Calculated properties

[CCSD(T)-corrected RPA+rSE//r2SCAN+rVV10] AlCl3/α-cristobalite SiO2(101) with 4.9 OCH3 nm⁻², undissociated, 0.61 molecules/nm² (remark: not checked against measurements; counts from the monomer, though the vapour can be largely dimers; at best metastable, as a reacted form is lower in r2SCAN+rVV10): adsorption energy (negative if bound) = -1.63 eV